Calculated properties

[r2SCAN meta-GGA] Ir2SbSnTaZr (112) surface in P-4m2: vacuum work function = 4.33 eV